Computed values

Within DFT (LDA), AgSbI4 (space group P3m1) (remark: without LO-TO splitting) is found to have a maximum zone-center phonon frequency (no LO-TO splitting) of 168 cm^-1. Within PBE0@PBE, rhombohedral RbLiTa$_{2}$O$_{6}$ (space group R32) (at 20 GPa) is found to have a theoretical minimum direct energy gap of 5.119 eV.